Calculated properties

Task: estimate the MACE-MPA-0 (machine-learned potential) result for SnCd₂GeO₆ (R3, #146).
Answer: lowest optical phonon frequency at Γ (imaginary shown as negative) 97.14 cm-1

Task: estimate the PBE result for SrVS3 (P63/mmc) (on the lattice of BaVS3).
Answer: magnetic moment per atom 0.15 μ_B/atom

Q: What does r2SCAN give for NbMo3 (Cmmm) (+2% uniaxial strain along [010])?
A: The largest Nb–ligand distance in the first coordination shell is 2.796 angstrom and the ⟨ε⊥⟩ is -0.620 %.

Task: estimate the PBEsol result for NiRhAl3 (P3m1).
Answer: density of states within about 0.2 eV of the Fermi energy 0.394 states/eV per atom